We ran DFT (r2SCAN) on Be2GaPN4 in Pmn21 and found that its volume is 8.6 Å3/atom. When Ag3VS4 in Pmn2_1 is calculated with r2SCAN+rVV10, the volume is 21.6 Å3/atom.